Computed values

Compound; Case; Theory; Remark; Result
gas-phase reaction CoHCl → Co + HCl; -; ωB97M-V//PBE0-D3(BJ); not checked against measurements; "reaction enthalpy at 298 K 182.5 kJ/mol; Gibbs energy of reaction at 298 K and 1 bar 150 kJ/mol; Gibbs energy of reaction at 500 K and 1 bar 128 kJ/mol; Gibbs energy of reaction at 700 K and 1 bar 107 kJ/mol"
gas-phase reaction MoOF4 + CH3OH → MoO(CH3O)F3 + HF; -; PBE0-D3(BJ)//ωB97X-D3(BJ); the same calculation in ωB97M-V missed its lab check on transition metals' reaction enthalpies; reaction enthalpy at 298 K -10.4 kJ/mol
gas-phase oxidative addition Ru(cymene) + H2O → RuH(cymene)(OH); cymene: p-cymene; r2SCAN-D4//ωB97X-D3(BJ) (ωB97X-V for some structures); the same calculation in ωB97M-V missed its lab check on transition metals' reaction enthalpies; reaction enthalpy at 298 K -197.4 kJ/mol
gas-phase ligand-exchange reaction SiCl4 + AlH(CH3)2 → SiHCl3 + Al(CH3)2Cl; -; ωB97M-V//ωB97X-D3(BJ); not checked against measurements; "reaction enthalpy at 298 K -84.3 kJ/mol; Gibbs energy of reaction at 100 °C and 1 bar -89.9 kJ/mol; Gibbs energy of reaction at 200 °C and 1 bar -91.3 kJ/mol; Gibbs energy of reaction at 300 °C and 1 bar -92.6 kJ/mol; Gibbs energy of reaction at 400 °C and 1 bar -93.8 kJ/mol"
gas-phase abstraction reaction of Br atoms with Si2H6 to give SiH3SiH2 and HBr; -; PBE0-D3(BJ)//ωB97X-D3(BJ); -; reaction enthalpy at 298 K -3.0 kJ/mol
gas-phase reaction SiMe2Cl2 + HF → SiMe2FCl + HCl; -; r2SCAN-D4//PBE0-D3(BJ); -; reaction enthalpy at 298 K -47.9 kJ/mol
gas-phase reaction Al(EtCp) → AlH + cyclo[C(CHCH3)CHCHCHCH]; -; CCSD(T)//PBE0-D3(BJ); not checked against measurements; reaction enthalpy at 298 K 278.0 kJ/mol
the gas-phase reaction SiBr3I → SiBr2I + Br; -; optB88-vdW//PBE0-D3(BJ); not checked against measurements; reaction enthalpy at 298 K 334.4 kJ/mol
gas-phase reaction Ti(iPr)(NMe2)3 → TiH(NMe2)3 + propene; -; ωB97M-V//PBE0-D3(BJ); not checked against measurements; "reaction enthalpy at 298 K 99.6 kJ/mol; Gibbs energy of reaction at 298 K and 1 bar 49 kJ/mol; Gibbs energy of reaction at 500 K and 1 bar 14 kJ/mol; Gibbs energy of reaction at 700 K and 1 bar -21 kJ/mol"
gas-phase reaction Ir(allyl)(chd) + H2 → IrH(chd) + propene; chd: 1,3-cyclohexadiene; PBE0-D3(BJ); not checked against measurements; "reaction enthalpy at 298 K 101.8 kJ/mol; reaction entropy at 298 K and 1 bar 67 J/(mol K)"
gas-phase reaction Al(CH3CH(CH3)O)(CH3)2 + Si(OOH)(OSiH3)3 → Al(OOSi(OSiH3)3)(CH3CH(CH3)O)(CH3) + CH4; "second reactant: a molecular model of a hydroperoxide; surface modeled: silica"; r2SCAN-D4//ωB97X-D3(BJ); "not checked against measurements; the new group bends back onto the metal, which a surface may not allow"; reaction enthalpy at 298 K -195.9 kJ/mol
gas-phase reaction La(iPr-amd)3 + H2O → La(OH)(iPr-amd)2 + HiPr-amd; iPr-amd: N,N'-diisopropylacetamidinato; ωB97M(2)//PBE0-D3(BJ); not checked against measurements; reaction enthalpy at 298 K 26.5 kJ/mol
gas-phase reaction SiCl3(CH2CH2CH3) + Si(OOH)(OSiH3)3 → Si(OSiH3)3(OOSiCl2(CH2CH2CH3)) + HCl; "second reactant: a molecular model of a hydroperoxide; surface modeled: silica"; r2SCAN-D4//ωB97X-D3(BJ); not checked against measurements; reaction enthalpy at 298 K -15.0 kJ/mol
gas-phase reaction Cu(P(CH3)3)Cp → CuCp + P(CH3)3; -; RPBE//PBE0-D3(BJ); not checked against measurements; reaction enthalpy at 298 K 201.8 kJ/mol
the gas-phase reaction SiH(CH3)3 → SiH(CH3)2 + CH3; -; CCSD(T)//PBE0-D3(BJ); not checked against measurements; reaction enthalpy at 298 K 379.6 kJ/mol
the gas-phase reaction TiI4 + NH3 → TiI3(NH2) + HI; -; ωB97M-V//PBE0-D3(BJ); not checked against measurements; "reaction enthalpy at 298 K 43.1 kJ/mol; Gibbs energy of reaction at 298 K and 1 bar 32 kJ/mol; Gibbs energy of reaction at 500 K and 1 bar 23 kJ/mol; Gibbs energy of reaction at 700 K and 1 bar 13 kJ/mol"
gas-phase reaction MoOCl4 + SiF(OSiH3)3 → Mo(OSi(OSiH3)3)Cl4F; "second reactant: a molecular model of a fluoride; surface modeled: silica"; r2SCAN-D4//ωB97X-D3(BJ); not checked against measurements; reaction enthalpy at 298 K 29.8 kJ/mol
gas-phase reaction Ni(dmap)2 → NiH(dmap) + CH3N(CH3)CH2C(CH3)O; dmap: 1-dimethylamino-2-propoxide; ωB97M-V//PBE0-D3(BJ); "not checked against measurements; unsure, as CCSD(T) disagrees; a ground state's spin is unsure"; reaction enthalpy at 298 K 226.4 kJ/mol
homogeneous gas reaction MoO2I2 + H2O → MoO(OH)2I2 (addition route); -; PBE0-D3(BJ)//ωB97X-D3(BJ); not checked against measurements; reaction enthalpy at 298 K -0.8 kJ/mol
abstraction reaction GeCl2 + CH3 → GeCl + CH3Cl in the gas phase; -; PW6B95-D3(BJ)//ωB97X-D3(BJ); -; reaction enthalpy at 298 K 55.2 kJ/mol
the gas-phase abstraction Al(CH3)3 + OH → Al(CH2)(CH3)2 + H2O; -; ωB97M-V//ωB97X-D3(BJ); -; "reaction enthalpy at 298 K -79.0 kJ/mol; Gibbs energy of reaction at 100 °C and 1 bar -84.5 kJ/mol; Gibbs energy of reaction at 200 °C and 1 bar -86.4 kJ/mol; Gibbs energy of reaction at 300 °C and 1 bar -88.4 kJ/mol; Gibbs energy of reaction at 400 °C and 1 bar -90.4 kJ/mol"
gas-phase reaction Bi(OtBu)3 + H2O → Bi(OH)(OtBu)2 + tBuOH; -; PBE0-D3(BJ); not checked against measurements; "reaction enthalpy at 298 K 1.4 kJ/mol; reaction entropy at 298 K and 1 bar 37 J/(mol K)"
gas-phase reaction CrO2(OtBu)2 → CrO2(OH)(OtBu) + Me2C=CH2; -; PBE0-D3(BJ); not checked against measurements; "reaction enthalpy at 298 K 86.7 kJ/mol; reaction entropy at 298 K and 1 bar 194 J/(mol K)"
gas-phase reaction SnCl3(NHtBu) → SnCl3(NH2) + Me2C=CH2; -; ωB97M(2)//PBE0-D3(BJ); not checked against measurements; reaction enthalpy at 298 K 75.8 kJ/mol
gas-phase reaction Al(N(CH3)2)2(MeCp) → Al(MeCp) + CH3N(CH3)N(CH3)CH3; -; optB88-vdW//PBE0-D3(BJ); not checked against measurements; reaction enthalpy at 298 K 251.5 kJ/mol
the gas-phase reaction Hf(N(CH3)2)3Cp + Si(NH2)4 → Hf(NHSi(NH2)3)(N(CH3)2)2Cp + HN(CH3)2; "second reactant: a molecular model of an amino group; surface modeled: silicon nitride"; PW6B95-D3(BJ)//ωB97X-D3(BJ); "not checked against measurements; the new group bends back onto the metal, which a surface may not allow"; reaction enthalpy at 298 K -26.7 kJ/mol
the gas-phase reaction CrO2(OiPr)2 → CrO2H(OiPr) + Me2CO; -; ωB97M-V//PBE0-D3(BJ); not checked against measurements; "reaction enthalpy at 298 K 117.1 kJ/mol; Gibbs energy of reaction at 298 K and 1 bar 58 kJ/mol; Gibbs energy of reaction at 500 K and 1 bar 18 kJ/mol; Gibbs energy of reaction at 700 K and 1 bar -22 kJ/mol"
gas-phase reaction GeH3(NiPr2) → GeH2 + HNiPr2; -; r2SCAN-D4//PBE0-D3(BJ); not checked against measurements; reaction enthalpy at 298 K 148.0 kJ/mol
gas-phase reaction Al(hfac)(CH3)2 → Al(CF2C(O)CHC(CF3)O)(CH3) + CH3F; hfac: hexafluoroacetylacetonate; ωB97M(2)//PBE0-D3(BJ); not checked against measurements; reaction enthalpy at 298 K 144.0 kJ/mol
gas-phase reaction GeMe4 + NH3 → GeMe3(NH2) + CH4; -; CCSD(T)//PBE0-D3(BJ); not checked against measurements; reaction enthalpy at 298 K -24.1 kJ/mol
gas-phase reaction Zn(C2H5)(hfac) → ZnH(hfac) + C2H4; hfac: hexafluoroacetylacetonate; RPBE//PBE0-D3(BJ); the same calculation in ωB97M-V missed its lab check; reaction enthalpy at 298 K 84.3 kJ/mol
gas-phase reaction SiMe(NMe2)3 + NH3 → Si(NH2)(NMe2)3 + CH4; -; CCSD(T)//PBE0-D3(BJ); -; reaction enthalpy at 298 K -67.7 kJ/mol